First-principles data

Q: What does r²SCAN+rVV10 give for rubidium protactinium chloride (RbPaCl6) (R-3m, rhombohedral)?
A: The energy above the convex hull is 14 meV atom⁻¹, the cohesive energy is 4.21 eV per atom, the mass density is 3.54 g cm⁻³ and the formation enthalpy with spin-orbit coupling is -2.280 eV per atom.

Task: estimate the r2SCAN result for the (1 0 1) face of Mg5CrRh6 intermetallic (Immm, orthorhombic) (terminated by a half-occupied layer of Rh over 2 Mg, 2 Rh and MgCr).
Answer: scalar surface stress ½ Tr f (positive if tensile) 1.3 N/m

Task: estimate the DD-RSH-CAM result for a P-on-S substitution in La3ONS2 (C2/m, monoclinic) (4i Wyckoff site with reduced coordinates (0.37, 0, 0.52)).
Answer: E(2+/3+) - E_VBM 0.52 eV, E_CBM - E(2+/3+) 2.90 eV, E(+/2+) - E_VBM 0.78 eV, E_CBM - E(+/2+) 2.64 eV, E(-/+) - E_VBM 1.59 eV and E_CBM - E(-/+) 1.83 eV

Task: estimate the r²SCAN+U result for the (011) surface of Ca2Fe(PO4)2·4H2O (P-1) (ending in CaH over 2 O, from the bulk band edges).
Answer: E_vac − E_CBM -0.1 eV